Simulation summary

We ran MGGAC on a (10-10) film of Mo2Zn (about 12 Å thick ({211} on the underlying cubic axes)) and found that its calculated band gap is 0.00 eV.

When a Vac(S)[0] center in a sheet of Nb₂CSSe (supercell of 35 atoms) is calculated with DFT-HSE06, the density of states within about 0.4 eV of the Fermi level is 0.242 states/eV per atom.

When Sc₂Ni₂Si (C2/c) is calculated with DFT-r2SCAN, the volume is 15.2 Å³ per atom.

We ran rVV10 on a neutral Cl vacancy in GaCl (C2/m) (32-atom cell) and found that its calculated gap between filled and empty levels is 0.000 eV.

When the (010) surface of InAl2P2As (Cm) (8.0 Å film) is calculated with MVS, the electron affinity is 4.06 eV.

We ran DFT-r2SCAN on a neutral W-on-Ti antisite in TiTa2W5 (I4/mmm) (32-atom cell) and found that its mean outward shift of the defect site's first shell of neighbours is -0.017 Å and its largest shift of a host atom is 0.017 Å.

We ran DFT-r2SCAN on a Snᵢ[0] center in Mg₂PbSnS₄ (P2/m) (relative to the pure elements, supercell of 32 atoms) and found that its defect formation energy is 3.08 eV.

We ran DFT-HSE06 on a neutral Zn interstitial in ZnV2O6 (Amm2) (36-atom cell, from the pure elements) (remark: doubtful: it includes the strain energy of another functional's geometry) and found that its defect formation energy is -2.66 eV.

When Ba₂SnBi₂(001) surface (Immm) (thickness t = 10.2 Å) is calculated with MGGAC, the work function is 1.09 eV.

When Cl substituting for Te (site 4 of 4) in HfSnS2Te2 (P3m1) (1 in 12) is calculated with SCAN+rVV10 (remark: doubtful: it includes the strain energy of another functional's geometry), the substitution energy is -1.39 eV.

When LaSc₅Al₄ (P4/mmm) is calculated with rev-vdW-DF2, the calculated band gap is 0.00 eV.

When WMo₉Ge₆ (C2) is calculated with MS0, the density of states within about 0.4 eV of the Fermi level is 0.649 states/eV per atom.

We ran DFT-HSE06 on a Hᵢ[0] center in FrNaH₂ (P4/nmm) (supercell of 32 atoms) (remark: doubtful: the cell's symmetry or starting geometry may have kept it from a lower structure) and found that its calculated widest gap near the Fermi level is 1.852 eV, its calculated gap between filled and empty levels is 1.401 eV and its net spin moment of the cell is 1 μB.

When SrPtCuAs₂(100) surface (P4/nmm) (thickness t = 8.7 Å) is calculated with DFT-r2SCAN, the density of states within about 0.2 eV of the Fermi level is 0.354 states/eV per atom.

We ran r2SCAN+SOC on Au₂AgZn₄(101̄1) surface (R3̄m) (thickness t = 7.4 Å) (remark: doubtful: it includes the strain energy of another functional's geometry) and found that its surface energy is 1.06 J/m².

We ran DFT (LDA) on a Vac(Ni)[0] center in NiCu₂Si (I4̄m2) (relative to the pure elements, supercell of 32 atoms) (remark: doubtful: it includes the strain energy of another functional's geometry) and found that its defect formation energy is 1.22 eV.

We ran rMS-RPBEl on Zr₃TaSi₂(110) surface (Fmm2) (thickness t = 6.8 Å) and found that its calculated band gap is 0.00 eV.

When CaNi2Pd2Ga6 (Amm2) is calculated with r2SCAN+rVV10 (remark: doubtful: it includes the strain energy of another functional's geometry), the energy of mixing from CaPd4Ga6 and CaNi4Ga6 in the P-6m2 structure is -6.851 meV/atom.

When Sr3Bi2S4Te2 (R-3m) is calculated with DFT-PBEsol, the calculated widest gap near the Fermi level is 0.991 eV and the calculated gap between filled and empty levels is 0.991 eV.

We ran r2SCAN+SOC on a S(W)[0] center (site 1 of 2) in TaW₂MoS₈ (P1) (supercell of 24 atoms) and found that its density of states within about 0.4 eV of the Fermi level is 0.157 states/eV per atom.

When a neutral Au-on-Cu antisite in CuAuSn (F-43m) (24-atom cell, from the pure elements) is calculated with DFT-r2SCAN, the defect formation energy is 0.02 eV.

We ran DFT-PBEsol on VSnS₄ (P2₁/c) and found that its shortest distance between two atoms is 2.147 Å.

We ran DFT-HSE06 on a Vac(P)[0] center (site 1 of 5) in InGa₆P₅As₂ (R3m) (supercell of 42 atoms) (remark: doubtful) and found that its net spin moment of the cell is 0.500 μB and its largest spin moment on one atom is 0.056 μB.

When an Ag(Cu) center in Ca₂AuCu (P4/mmm) (1 out of 8) is calculated with DFT-PBEsol, the density of states within about 0.4 eV of the Fermi level is 0.629 states/eV per atom.

We ran MS-PBEl on Ta substituting for U in U3Sb4 (I-43d) (1 in 12) (remark: doubtful: the cell isn't fully relaxed) and found that its net spin moment of the cell is 24.5 μB and its largest spin moment on one atom is 2.207 μB.

When a Vac(H)[0] center (site 3 of 4) in ZnN₂H₄Te (P2₁) (supercell of 32 atoms) is calculated with DFT (LDA) (remark: doubtful), the calculated widest gap near the Fermi level is 1.403 eV.

We ran LC-ωPBE on Zn₄STe₂Se (Pm) and found that its median energy of the optical transitions is 10.73 eV.

When the (001) surface of CaIrIn4 (Pmma) (7.4 Å film) is calculated with DFT-HSE06 (remark: doubtful: it includes the strain energy of another functional's geometry), the surface energy is 0.97 J/m².

When Hf2RuZn (P4/mmm) is calculated with r2SCAN+SOC, the calculated band gap is 0.00 eV.

We ran DFT-PBEsol on an Er(La) center in delafossite LaCuO₂ (R3̄m) (1 out of 13) and found that its net spin moment of the cell is 3 μB and its largest spin moment on one atom is 2.803 μB.

We ran HSEsol on a Cu(Fe) center in WFeCo₂ (P4/mmm) (1 out of 8) (remark: doubtful: the cell isn't fully relaxed) and found that its density of states within about 0.4 eV of the Fermi level is 0.319 states/eV per atom.

We ran DFT-r2SCAN on CrIr(101) surface (P4/mmm) (thickness t = 6.4 Å) (remark: doubtful) and found that its surface energy is 1.99 J/m².